Calculated properties

## GaAsO4 (gallium(III) arsenate) (#20), (110) slab, 5.0 Å film
HSE06 hybrid DFT results
calculated energy gap: 5.57 eV